Computed values

Formula; Space group; Case; Theory; Remark; Result; observed
InGaN2; Pmc21; -; r²SCAN; -; formation energy -0.34 eV/atom; -
GePbSe8Sn2; P2/m; +1.5% shear strain between [100] and [010]; HSE03; -; theoretical band gap 0.00 eV; -
Al3As2P; P6_3mc; -3% uniaxial strain along [1-100]; r²SCAN; -; "energy relative to the unstrained cell 7.869 meV/atom; uniaxial stress, positive in tension -3.764 GPa"; -
CaPd2Zr; P4/mmm; -; PET-OMat-S (machine-learned potential); -; formation energy -0.69 eV/atom; -
Sc2GaN3; P2/m; -; GGA-PBEsol; -; "density 5.216 g/cm³; mean distance to the nearest neighbour 2.170 Å; lattice constant a 5.420 Å; lattice constant b 3.114 Å; lattice constant c 7.608 Å; β of the conventional cell 90.70 °"; -
AlCo4Ga3Y2; Amm2; -; HSEsol; -; volume 15.5 Å³/atom; -
Cu2LaMgP2; P-3m1; -; N12; doubtful: it relaxed to a cell whose proportions differ from the given one's by over 8%; "density of states within about 0.2 eV of the Fermi level 0.323 states/eV per atom; shear modulus (Hill average) 54.14 GPa; Young's modulus (Hill average) 138.5 GPa; elastic constant C11 210.1 GPa; elastic constant C12 73.08 GPa; elastic constant C13 74.24 GPa"; -
BLiSe2; I-42d; at 4.5 GPa; BLYP; -; "lowest optical phonon at the zone centre (negative if imaginary) 94.60 cm⁻¹; mean electronic relative permittivity 6.063; long-wavelength refractive index (mean over directions) 2.462; birefringence (extraordinary less ordinary index) 0.028"; -
Co2SnZr; I4/mmm; -; HISS; -; net magnetic moment 0.61 μB/atom; Co2SnZr (Fm-3m): saturation moment per atom 0.378 μB (at 4.2 or 5 K)
NbAl3; P4/mmm; -; HSE; -; "density of states within about 0.2 eV of the Fermi level 0.329 states/eV per atom; mean Fermi velocity 7.218 10⁵ m/s"; -
FeMn4; I4/m; -; PBEsol+DMFT; not the ground state; "largest lasting moment of a d shell in the paramagnet 0.573 μB; largest instantaneous moment of a d shell 2.101 μB; mass enhancement of the quasiparticles 1.741"; -
AlIn2N5Y2; R-3m; +3% shear strain between [0001] and [11-20]; r²SCAN; -; "mean distance to the nearest neighbour 2.271 Å; shortest distance from Al to its first shell of neighbours 2.173 Å; longest distance from Al to its first shell of neighbours 2.249 Å"; -